First-principles data

compound & symmetry & functional & result \\
\hline
Hf$_{2}$PdZn$_{3}$ & P6/mmm & DFT (r2SCAN) & DOS at E$_{F}$ with SOC 0.64 per eV per atom \\
CaMgIr & Pnma & DFT (r2SCAN) & DOS at E$_{F}$ with SOC 0.48 per eV per atom; cohesive energy including spin-orbit coupling 3.71 eV atom⁻¹ \\
Ni$_{2}$Zn$_{3}$Sn$_{2}$ & P6$_{3}$/mmc & DFT (r2SCAN) & DOS at E$_{F}$ with SOC 0.28 per eV per atom \\
Sc$_{3}$Hf$_{3}$FeTe$_{2}$ & Amm2 & DFT (r2SCAN) & DOS at E$_{F}$ with SOC 0.74 per eV per atom \\
ScPtZnIn & F-43m & DFT (r2SCAN) & DOS at E$_{F}$ with SOC 0.43 per eV per atom \\
La2IrAuGa & P21/m & DFT (r2SCAN) & DOS at E$_{F}$ with SOC 0.76 per eV per atom \\
Sr$_{2}$PdSn$_{3}$ & Cm & DFT (r2SCAN) & DOS at E$_{F}$ with SOC 0.27 per eV per atom \\
La$_{2}$ScSn$_{2}$ & Immm & DFT (r2SCAN) & DOS at E$_{F}$ with SOC 0.47 per eV per atom \\
Mg$_{2}$Ir$_{3}$Zn$_{6}$ & C2/m & DFT (r2SCAN) & DOS at E$_{F}$ with SOC 0.37 per eV per atom; cohesive energy including spin-orbit coupling 3.12 eV atom⁻¹ \\
WPt$_{9}$Ga$_{2}$ & P4/mmm & DFT (r2SCAN) & DOS at E$_{F}$ with SOC 0.46 per eV per atom \\
VSn$_{2}$ & P6$_{2}$22 & DFT (r2SCAN) & DOS at E$_{F}$ with SOC 0.72 per eV per atom \\
HfZrBi & P4/nmm & DFT (r2SCAN) & DOS at E$_{F}$ with SOC 0.69 per eV per atom \\
Tl$_{2}$AgPbBr$_{6}$ & P2$_{1}$/c & r2SCAN+rVV10 & DOS at E$_{F}$ with SOC 0.24 per eV per atom \\
MgMnSb & Pnma & DFT (r2SCAN) & DOS at E$_{F}$ with SOC 0.46 per eV per atom \\
ScHfAu4 & P4/mmm & DFT (r2SCAN) & DOS at E$_{F}$ with SOC 0.21 per eV per atom \\
Lu$_{6}$FeSb$_{2}$ & P$\bar{6}$2m & DFT (r2SCAN) & DOS at E$_{F}$ with SOC 0.56 per eV per atom \\